DFT results

At the GGA-PBEsol level, Zn$_4$HgCdMg$_2$Te$_8$ (No. 38) shows a formation energy referenced to the I-42m phases of MgCdZn$_2$Te$_4$ and MgHgZn$_2$Te$_4$ of 0.001 meV atom⁻¹ and a harmonic average of the effective mass of holes over crystal directions of 0.210 m_0.